Simulation summary

| Compound | Space group | Case | Method | Result |
|---|---|---|---|---|
| Ga2Al5As7 | Cm | neutral Al vacancy (site 2 of 5), 42-atom cell, from the pure elements | r²SCAN | ΔE_f 4.6 eV |
| beta-Sr₂SiO₄ | - | sulfur replacing oxygen (SO) (site 3 of 4), 1 in 16 | HSE06 | calculated max. energy gap near E_F 5.628 eV; calculated E_LUMO − E_HOMO 5.628 eV |